Calculated properties

crystal, space group, theory, theoretical band gap with SOC [eV], theoretical density [g/cm³], decomposition energy (negative if stable) [meV atom⁻¹]
Nb7TcB8O32, #121, r²SCANh, 2.16, 5.30, 36